PET-OMat-S (machine-learned potential) gives Si<sub>8</sub>Ge<sub>5</sub>CSn<sub>2</sub> (Pm) a formation enthalpy of 0.23 eV atom⁻¹.
SevenNet-0 (machine-learned potential) gives LaYRu2Si2 (P4mm) a formation enthalpy of -0.83 eV atom⁻¹.
r2SCAN+rVV10 gives SrCaMgP<sub>2</sub> (Cmc2<sub>1</sub>) (remark: doubtful: it includes the strain energy of another functional's geometry) a formation enthalpy of -1.26 eV atom⁻¹.
DFT (PBEsol) gives PdNiCu2 (R-3m) a formation enthalpy of 0.01 eV atom⁻¹.
AM05 predicts that AgHgSI (Pmma) has a formation enthalpy of -0.22 eV atom⁻¹.
DFT-LDA gives Co4Ni (I4/m) (remark: doubtful: it includes the strain energy of another functional's geometry) a formation enthalpy of 0.05 eV atom⁻¹.
WC predicts that MnCu<sub>3</sub>Te<sub>4</sub> (P-43m) has a formation enthalpy of -0.04 eV atom⁻¹.
r2SCAN+SOC gives Ti3AuAl2 (P4/mmm) a formation enthalpy of -0.46 eV atom⁻¹.